Calculated properties

crystal	system	functional	remark	result
Zr₃Mn/HfO₂	-	DFT (r2SCAN)	a learned potential made the glass; this method failed a lab check: effective work function on HfO₂	metal gate effective work function 3.583 eV
amorphous Ta0.6P0.4O2.5 on Si	-	dielectric-dependent PBE0	a learned potential made the glass; this method failed its lab check	calculated band-gap energy of the gate insulator 6.305 eV
monolayer GaTe on Re(10-10)	-	r²SCAN+rVV10	the sheet didn't stay whole	ideal work of separation (unrelaxed) 1.927 J/m^2; equilibrium interlayer distance d_eq 2.279 Å; WF of the contact 4.867 eV; vacuum level (VL) shift due to the added sheet -0.416 eV
Pm-3m YPt3(100) on R-3m RbSmSe2(10-11)	-	r²SCAN+rVV10	this method failed a lab check: work of separation	work of interfacial separation 1.35 J/m^2
monolayer GaS on Pd(100)	-	r²SCAN+rVV10	-	ideal work of separation (unrelaxed) 1.316 J/m^2; equilibrium interlayer distance d_eq 2.117 Å; WF of the contact 5.162 eV; vacuum level (VL) shift due to the added sheet -0.471 eV
MgSSe (Se fraction 0.3125)–AlGaAs (Al fraction 0.4375) heterointerface on a (110) Ge substrate	-	HSE06+SOC	this method failed a lab check: barrier for electrons	CBM of Al₀.₄₃₇₅Ga₀.₅₆₂₅As relative to MgS₀.₆₈₇₅Se₀.₃₁₂₅ 0.073 eV
CdIr/ZrO₂	-	DFT (r2SCAN)	a learned potential made the glass	vacuum work function of the separated metal slab 4.007 eV; work of separation W_sep without relaxation 0.823 J/m^2
cubic BaS(100)/orthorhombic Rb₂P₃(011) stack	-	r²SCAN+rVV10	-	work of interfacial separation 0.37 J/m^2; shortest interfacial contact distance 3.18 Å; interface dipole 0.59 eV
Al0.875Ga0.125As/GaAs on Al0.875Ga0.125As(001)	-	HSE06+SOC	-	CBM of GaAs relative to Al₀.₈₇₅Ga₀.₁₂₅As -0.186 eV; VBM of Al₀.₈₇₅Ga₀.₁₂₅As relative to GaAs -0.525 eV; calculated band gap of Al₀.₈₇₅Ga₀.₁₂₅As 1.985 eV; calculated band gap of GaAs 1.274 eV
Sn(100)/YOF(0001) (rhombohedral oxyfluoride type) stack	-	r²SCAN+rVV10 with HSE06 band edges	-	electron Schottky barrier 3.17 eV
HfAl3 on AlGaN2(0001)	-	r²SCAN with HSE06 band edges	this method failed its lab check	electron Schottky barrier 1.30 eV; hole Schottky barrier 2.88 eV
hexagonal La(0001)/hexagonal MoSe₂(0001) stack	-	r²SCAN+rVV10	this method failed a lab check: work of separation	work of interfacial separation 1.32 J/m^2
ZrGa on 4H-SiC(0001)	-	DFT (r2SCAN)	-	interfacial energy σ 1.86 J/m^2
H in an interfacial interstitial site of the Si-on-Si₀.₇₅Ge₀.₂₅(001) heterostructure	1.66 x 10^14 cm^-2	hybrid DFT (HSE06)	the alloy is an ordered stand-in	segregation energy E_seg from the Si₀.₇₅Ge₀.₂₅ interior -0.04 eV; solute segregation energy ΔE_seg referenced to a bulk-like site in Si 0.00 eV; dopant energy in bulk Si relative to bulk Si₀.₇₅Ge₀.₂₅ -0.04 eV
cubic ZnAl₂S₄(110)/monoclinic MgWO₄(110) heterostructure	-	r²SCAN+rVV10 with HSE06 band edges	-	VBM of ZnAl₂S₄ relative to MgWO₄ 2.67 eV; CBM of ZnAl₂S₄ relative to MgWO₄ 1.27 eV
amorphous Hf0.9Sc0.1O1.67N0.19 on GaN	-	r²SCAN with hybrid band edges	a learned potential made the glass	VBM of GaN relative to Hf₀.₉Sc₀.₁O₁.₆₇N₀.₁₉ 0.54 eV